First-principles data

We ran r2SCAN on Y2NiSi (space group P21/m) and found that its imaginary dielectric function ε_2 (interband only) at 3 eV is 9.7 and its imaginary dielectric function ε_2 (interband only) at 5 eV is 8.1.